DFT results

reaction Ni(Me-amd)2* → Ni(Me-amd)* + Me-amd* on Ni/Si-terminated NiSi(111), Me-amd: N,N'-dimethylacetamidinate by harmonic transition-state theory on RPBE//rev-vdW-DF2 => log10 of the forward rate constant in s⁻¹ (200 °C) 11.2, log10 of the forward rate constant in s⁻¹ (300 °C) 11.5, log10 of the forward rate constant in s⁻¹ (400 °C) 11.7, log10 of the backward rate constant in s⁻¹ (300 °C, per site at unit coverages) -3.2, log10 of the reaction probability per collision from the gas (300 °C) 0.0
the reaction CF3C(O)2CC(CF3)O* → CF3C(O)CC(CF3)O* + O* on Rh(211) by harmonic transition-state theory on r2SCAN+rVV10//rev-vdW-DF2 (remark: the same calculation in rev-vdW-DF2 missed its lab check on barriers; the slab's lower magnetic state isn't used) => log10 of the forward rate constant in s⁻¹ (200 °C) 8.3, log10 of the forward rate constant in s⁻¹ (300 °C) 9.2, log10 of the forward rate constant in s⁻¹ (400 °C) 9.8, log10 of the backward rate constant in s⁻¹ (300 °C, per site at unit coverages) 2.7
reaction Ta((CH3)3CN)(N(CH3)2)* → Ta((CH3)3CN)* + N(CH3)2* on Si-terminated TaSi2(10-12) by harmonic transition-state theory on rev-vdW-DF2 (remark: this method missed its lab check on barriers; the barrier may be too low, as DFT didn't follow the whole path) => log10 of the forward rate constant in s⁻¹ (200 °C) -0.2, log10 of the forward rate constant in s⁻¹ (300 °C) 1.9, log10 of the forward rate constant in s⁻¹ (400 °C) 3.4, log10 of the backward rate constant in s⁻¹ (300 °C, per site at unit coverages) 6.6
reaction NiCp2* → Ni(Cp)* + (Cp)* on Si-terminated NiSi2(111) by harmonic transition-state theory on r2SCAN+rVV10//rev-vdW-DF2 (remark: the same calculation in rev-vdW-DF2 missed its lab check on barriers; DFT didn't follow the whole path) => log10 of the forward rate constant in s⁻¹ (200 °C) 7.7, log10 of the forward rate constant in s⁻¹ (300 °C) 8.7, log10 of the forward rate constant in s⁻¹ (400 °C) 9.4, log10 of the backward rate constant in s⁻¹ (300 °C, per site at unit coverages) -8.9, log10 of the reaction probability per collision from the gas (300 °C) -1.6
conversion of the ring species cyclo[CCCH2CHCCCHCH]* to cyclo[CCCHCHCCCHCH]* with release of H* onto Al/Ir-terminated IrAl(110) by harmonic transition-state theory on rev-vdW-DF2 (remark: this method missed its lab check on barriers) => log10 of the forward rate constant in s⁻¹ (200 °C) 2.5, log10 of the forward rate constant in s⁻¹ (300 °C) 4.4, log10 of the forward rate constant in s⁻¹ (400 °C) 5.7, log10 of the backward rate constant in s⁻¹ (300 °C, per site at unit coverages) 1.8
Cl atom transfer from adsorbed SiClI3 to the Si-terminated CoSi2(111) surface, leaving SiI3* by harmonic transition-state theory on r2SCAN+rVV10//rev-vdW-DF2 (remark: the same calculation in rev-vdW-DF2 missed its lab check on barriers) => log10 of the forward rate constant in s⁻¹ (200 °C) 2.4, log10 of the forward rate constant in s⁻¹ (300 °C) 4.3, log10 of the forward rate constant in s⁻¹ (400 °C) 5.7, log10 of the backward rate constant in s⁻¹ (300 °C, per site at unit coverages) -6.8, log10 of the reaction probability per collision from the gas (300 °C) -7.5
loss of one Cl atom from adsorbed SiCl2I2 to the surface, forming SiClI2* and Cl*, on Si-terminated TiSi2 (C54) (111) by harmonic transition-state theory on optB88-vdW//rev-vdW-DF2 (remark: the same calculation in rev-vdW-DF2 missed its lab check on barriers) => log10 of the forward rate constant in s⁻¹ (200 °C) 5.2, log10 of the forward rate constant in s⁻¹ (300 °C) 6.5, log10 of the forward rate constant in s⁻¹ (400 °C) 7.4, log10 of the backward rate constant in s⁻¹ (300 °C, per site at unit coverages) -1.3, log10 of the reaction probability per collision from the gas (300 °C) -5.1
elementary step CH3O* → HCHO* + H* on the Si-terminated (011) surface of MnP-type RhSi (axes b < a < c) by harmonic transition-state theory on RPBE//rev-vdW-DF2 => log10 of the forward rate constant in s⁻¹ (200 °C) -2.2, log10 of the forward rate constant in s⁻¹ (300 °C) 0.2, log10 of the forward rate constant in s⁻¹ (400 °C) 1.9, log10 of the backward rate constant in s⁻¹ (300 °C, per site at unit coverages) 7.7
the reaction TiCp(NH)* + H* → Ti(NH)* + CpH* on N/Ti-terminated TiN(100) by harmonic transition-state theory on RPBE//rev-vdW-DF2 (remark: only an estimate, as no saddle converged) => log10 of the forward rate constant in s⁻¹ (200 °C, per site at unit coverages) -12.9, log10 of the forward rate constant in s⁻¹ (300 °C, per site at unit coverages) -8.1, log10 of the forward rate constant in s⁻¹ (400 °C, per site at unit coverages) -4.8, log10 of the backward rate constant in s⁻¹ (300 °C, per site at unit coverages) 12.5
the reaction HCOOH* → COOH* + H* on Ir(111) by harmonic transition-state theory on rev-vdW-DF2 (remark: this method missed its lab check on barriers) => log10 of the forward rate constant in s⁻¹ (200 °C) 5.9, log10 of the forward rate constant in s⁻¹ (300 °C) 7.0, log10 of the forward rate constant in s⁻¹ (400 °C) 7.7, log10 of the backward rate constant in s⁻¹ (300 °C, per site at unit coverages) 0.7, log10 of the reaction probability per collision from the gas (300 °C) -3.4
breakup of the adsorbed acetylacetonate complex Al(N(CH3)2)(acac) into the adsorbates Al(acac) and N(CH3)2 on aluminum/rhodium-terminated RhAl(110), acac: acetylacetonate by harmonic transition-state theory on RPBE//rev-vdW-DF2 => log10 of the forward rate constant in s⁻¹ (200 °C) 5.7, log10 of the forward rate constant in s⁻¹ (300 °C) 7.1, log10 of the forward rate constant in s⁻¹ (400 °C) 8.1, log10 of the backward rate constant in s⁻¹ (300 °C, per site at unit coverages) 10.2
elementary step PtCl2(CO)* → PtCl(CO)* + Cl* on the Si-terminated (011) surface of PtSi (axes b < a < c) by harmonic transition-state theory on r2SCAN+rVV10//rev-vdW-DF2 (remark: the same calculation in rev-vdW-DF2 missed its lab check on barriers; the saddle is mainly another motion than the bond's breaking; further bonds break past the saddle) => log10 of the forward rate constant in s⁻¹ (200 °C) 12.2, log10 of the forward rate constant in s⁻¹ (300 °C) 12.2, log10 of the forward rate constant in s⁻¹ (400 °C) 12.2, log10 of the backward rate constant in s⁻¹ (300 °C, per site at unit coverages) -0.5
elementary step cyclo[CH(O)CH2CH2CHCHCH2CH2CH]* → cyclo[C(O)CH2CH2CHCHCH2CH2CH]* + H* on the Cu(111) surface by harmonic transition-state theory on optB88-vdW//rev-vdW-DF2 (remark: the same calculation in rev-vdW-DF2 missed its lab check on barriers) => log10 of the forward rate constant in s⁻¹ (200 °C) 6.3, log10 of the forward rate constant in s⁻¹ (300 °C) 7.5, log10 of the forward rate constant in s⁻¹ (400 °C) 8.4, log10 of the backward rate constant in s⁻¹ (300 °C, per site at unit coverages) 3.6
surface reaction RuF5(ads) + AlH2(ads) → RuF4(ads) + AlH2F(ads) on Al-terminated RuAl(100) by harmonic transition-state theory on RPBE//rev-vdW-DF2 => log10 of the forward rate constant in s⁻¹ (200 °C, per site at unit coverages) 4.0, log10 of the forward rate constant in s⁻¹ (300 °C, per site at unit coverages) 5.7, log10 of the forward rate constant in s⁻¹ (400 °C, per site at unit coverages) 6.8, log10 of the backward rate constant in s⁻¹ (300 °C, per site at unit coverages) -11.6
surface reaction CH3CCH3(ads) + O(ads) → CH3CCH2(ads) + OH(ads) on W(110) by harmonic transition-state theory on RPBE//rev-vdW-DF2 => log10 of the forward rate constant in s⁻¹ (200 °C, per site at unit coverages) 0.8, log10 of the forward rate constant in s⁻¹ (300 °C, per site at unit coverages) 2.9, log10 of the forward rate constant in s⁻¹ (400 °C, per site at unit coverages) 4.4, log10 of the backward rate constant in s⁻¹ (300 °C, per site at unit coverages) 4.1
reaction Mo(PhEt)* + O* → Mo* + cyclo[C(CH2CH3)(O)CHCHCHCHCH]* on Mo(110), PhEt: ethylbenzene by harmonic transition-state theory on rev-vdW-DF2 (remark: this method missed its lab check on barriers; the saddle is only one stage's, and another may be higher; the barrier may be far too high, as the path may not begin at the reactant's lowest pose; DFT didn't follow the whole path) => log10 of the forward rate constant in s⁻¹ (200 °C, per site at unit coverages) -18.4, log10 of the forward rate constant in s⁻¹ (300 °C, per site at unit coverages) -13.0, log10 of the forward rate constant in s⁻¹ (400 °C, per site at unit coverages) -9.3, log10 of the backward rate constant in s⁻¹ (300 °C, per site at unit coverages) 3.5
the reaction cyclo[CH(SiI)CHCHCHCH]* → (Cp)* + SiI* on Co/Si-terminated CoSi(100) by harmonic transition-state theory on optB88-vdW//rev-vdW-DF2 (remark: the same calculation in rev-vdW-DF2 missed its lab check on barriers) => log10 of the forward rate constant in s⁻¹ (200 °C) 5.9, log10 of the forward rate constant in s⁻¹ (300 °C) 7.4, log10 of the forward rate constant in s⁻¹ (400 °C) 8.4, log10 of the backward rate constant in s⁻¹ (300 °C, per site at unit coverages) 6.5
the reaction Al(CH3CH(CH3)O)(C2H5)* → Al(CH3CH(CH3)O)* + C2H5* on Al-terminated γ-TiAl(110) by harmonic transition-state theory on r2SCAN+rVV10//rev-vdW-DF2 (remark: the same calculation in rev-vdW-DF2 missed its lab check on barriers; the slab's lower magnetic state isn't used) => log10 of the forward rate constant in s⁻¹ (200 °C) 3.6, log10 of the forward rate constant in s⁻¹ (300 °C) 5.3, log10 of the forward rate constant in s⁻¹ (400 °C) 6.4, log10 of the backward rate constant in s⁻¹ (300 °C, per site at unit coverages) 12.1
H loss from (CH3)3CN* to form CH3C(CH2)(CH3)N* and H* on the Si-terminated (112) facet of tetragonal-phase MoSi2 already carrying 16.9 Si adatoms per nm², 1.24 nm² cell by harmonic transition-state theory on r2SCAN+rVV10//rev-vdW-DF2 (remark: the same calculation in rev-vdW-DF2 missed its lab check on clean surfaces' barriers; the surface itself rearranges; the layer rearranges into a lower form than its reference; the layer has a lower arrangement that the search missed; counts from the reactant's rearranged layer) => log10 of the forward rate constant in s⁻¹ (200 °C) -8.9, log10 of the forward rate constant in s⁻¹ (300 °C) -5.2, log10 of the forward rate constant in s⁻¹ (400 °C) -2.6, log10 of the backward rate constant in s⁻¹ (300 °C, per site at unit coverages) -12.2
the reaction Cu(hfac)2* → Cu(hfac)* + hfac* on Al-terminated θ-CuAl2(001) precovered with 3.8 C2H5 per nm², 1.83 nm² cell, hfac: hexafluoroacetylacetonate by harmonic transition-state theory on rev-vdW-DF2 (remark: this method missed its lab check on clean surfaces' barriers; the surface itself rearranges; may be too fast, as any rise to the separated fragments isn't counted; further bonds break past the saddle) => log10 of the forward rate constant in s⁻¹ (200 °C) 8.4, log10 of the forward rate constant in s⁻¹ (300 °C) 8.9, log10 of the forward rate constant in s⁻¹ (400 °C) 9.3, log10 of the reaction probability per collision from the gas (300 °C, if the layer doesn't block it) 0.0
Sc(C2H5)Cl2(a) → ScCl2(a) + C2H5(a), Al3Sc(111), Al/Sc termination by harmonic transition-state theory on optB88-vdW//rev-vdW-DF2 (remark: the same calculation in rev-vdW-DF2 missed its lab check on barriers; a stray imaginary mode, so a lower structure may lie near) => log10 of the forward rate constant in s⁻¹ (200 °C) 6.7, log10 of the forward rate constant in s⁻¹ (300 °C) 7.8, log10 of the forward rate constant in s⁻¹ (400 °C) 8.6, log10 of the backward rate constant in s⁻¹ (300 °C, per site at unit coverages) 9.7
H2O* + Cl* → HCl* + OH* step on the (110) surface of NiAl with mixed Al/Ni termination by harmonic transition-state theory on optB88-vdW//rev-vdW-DF2 (remark: the same calculation in rev-vdW-DF2 missed its lab check on barriers; a lower minimum lies just before the saddle) => log10 of the forward rate constant in s⁻¹ (200 °C, per site at unit coverages) 6.9, log10 of the forward rate constant in s⁻¹ (300 °C, per site at unit coverages) 8.1, log10 of the forward rate constant in s⁻¹ (400 °C, per site at unit coverages) 8.9
the reaction CH2OH* → CH2* + OH* on Al/Co-terminated CoAl(110) by harmonic transition-state theory on r2SCAN+rVV10//rev-vdW-DF2 (remark: the same calculation in rev-vdW-DF2 missed its lab check on barriers; the slab's lower magnetic state isn't used) => log10 of the forward rate constant in s⁻¹ (200 °C) 12.1, log10 of the forward rate constant in s⁻¹ (300 °C) 12.3, log10 of the forward rate constant in s⁻¹ (400 °C) 12.5, log10 of the backward rate constant in s⁻¹ (300 °C, per site at unit coverages) 0.5
the reaction Nb(CH3NCH2)* → Nb* + CH3NCH2* on Si-terminated NbSi2(10-12) by harmonic transition-state theory on r2SCAN+rVV10//rev-vdW-DF2 (remark: the same calculation in rev-vdW-DF2 missed its lab check on barriers; the surface itself rearranges) => log10 of the forward rate constant in s⁻¹ (200 °C) -0.9, log10 of the forward rate constant in s⁻¹ (300 °C) 1.3, log10 of the forward rate constant in s⁻¹ (400 °C) 2.9, log10 of the backward rate constant in s⁻¹ (300 °C, per site at unit coverages) 3.4
SiH2(a) → SiH(a) + H(a) on the (110) face of CsCl-prototype RuSi terminated by both Ru and Si by harmonic transition-state theory on rev-vdW-DF2 (remark: this method missed its lab check on barriers) => log10 of the forward rate constant in s⁻¹ (200 °C) 9.3, log10 of the forward rate constant in s⁻¹ (300 °C) 10.0, log10 of the forward rate constant in s⁻¹ (400 °C) 10.5, log10 of the backward rate constant in s⁻¹ (300 °C, per site at unit coverages) 10.5
the reaction Co(CH3CH(CH2)NC(CH3)NCH(CH3)CH3)(iPr-amd)* → Co(iPr-amd)* + CH3CH(CH2)NC(CH3)NCH(CH3)CH3* on Co(0001), iPr-amd: N,N'-diisopropylacetamidinate by harmonic transition-state theory on RPBE//rev-vdW-DF2 (remark: the barrier may be far too high, as the path may not begin at the reactant's lowest pose; no saddle was found on the path) => log10 of the forward rate constant in s⁻¹ (200 °C) 2.1, log10 of the forward rate constant in s⁻¹ (300 °C) 4.2, log10 of the forward rate constant in s⁻¹ (400 °C) 5.7, log10 of the backward rate constant in s⁻¹ (300 °C, per site at unit coverages) -2.5
decomposition of adsorbed Al(N(CH3)2)3Br to adsorbed Al(N(CH3)2)2Br and adsorbed N(CH3)2 on Al3Ti(110) with Al termination by harmonic transition-state theory on rev-vdW-DF2 (remark: this method missed its lab check on barriers) => log10 of the forward rate constant in s⁻¹ (200 °C) 8.8, log10 of the forward rate constant in s⁻¹ (300 °C) 9.6, log10 of the forward rate constant in s⁻¹ (400 °C) 10.1, log10 of the backward rate constant in s⁻¹ (300 °C, per site at unit coverages) 0.3
cyclo[C(C(CH)(CH2))CCHC(CH3)CHCH]* + O* → cyclo[C(C(CH)(CH2))CCHC(CH2)CHCH]* + OH* on Ru(10-15) by harmonic transition-state theory on optB88-vdW//rev-vdW-DF2 (remark: the same calculation in rev-vdW-DF2 missed its lab check on barriers) => log10 of the forward rate constant in s⁻¹ (200 °C, per site at unit coverages) -3.9, log10 of the forward rate constant in s⁻¹ (300 °C, per site at unit coverages) -0.9, log10 of the forward rate constant in s⁻¹ (400 °C, per site at unit coverages) 1.1, log10 of the backward rate constant in s⁻¹ (300 °C, per site at unit coverages) -0.9
reaction Ta((CH3)3CN)(N(CH3)2)3(NH3)* → Ta((CH3)3CN)(N(CH3)2)3(NH2)* + H* on N-terminated ε-TaN(10-11) by harmonic transition-state theory on rev-vdW-DF2 (remark: this method missed its lab check on barriers; further bonds break past the saddle) => log10 of the forward rate constant in s⁻¹ (200 °C) 10.6, log10 of the forward rate constant in s⁻¹ (300 °C) 11.1, log10 of the forward rate constant in s⁻¹ (400 °C) 11.4, log10 of the backward rate constant in s⁻¹ (300 °C, per site at unit coverages) -5.6
the reaction cyclo[CH2CH2CH2CH2CH2CH2CHCH]* → cyclo[CH2CH2CH2CHCH2CH2CHCH]* + H* on Si-terminated IrSi(011) (axes b < a < c) by harmonic transition-state theory on r2SCAN+rVV10//rev-vdW-DF2 (remark: the same calculation in rev-vdW-DF2 missed its lab check on barriers) => log10 of the forward rate constant in s⁻¹ (200 °C) -4.5, log10 of the forward rate constant in s⁻¹ (300 °C) -1.5, log10 of the forward rate constant in s⁻¹ (400 °C) 0.6, log10 of the backward rate constant in s⁻¹ (300 °C, per site at unit coverages) -6.1, log10 of the reaction probability per collision from the gas (300 °C) -5.3
dissociation of adsorbed Ta(CO) into adsorbed Ta and adsorbed CO on the Al-terminated Al3Ta(110) surface by harmonic transition-state theory on optB88-vdW//rev-vdW-DF2 (remark: the same calculation in rev-vdW-DF2 missed its lab check on barriers) => log10 of the forward rate constant in s⁻¹ (200 °C) -3.0, log10 of the forward rate constant in s⁻¹ (300 °C) 0.0, log10 of the forward rate constant in s⁻¹ (400 °C) 2.1, log10 of the backward rate constant in s⁻¹ (300 °C, per site at unit coverages) 10.3
Mo(NH3)Cl* rearrangement to Mo(HCl)(NH2)* over Mo/N-terminated β-Mo2N(001) by harmonic transition-state theory on r2SCAN+rVV10//rev-vdW-DF2 (remark: the same calculation in rev-vdW-DF2 missed its lab check on barriers; only an estimate, as no saddle converged) => log10 of the forward rate constant in s⁻¹ (200 °C) -7.5, log10 of the forward rate constant in s⁻¹ (300 °C) -3.8, log10 of the forward rate constant in s⁻¹ (400 °C) -1.2, log10 of the backward rate constant in s⁻¹ (300 °C) 10.5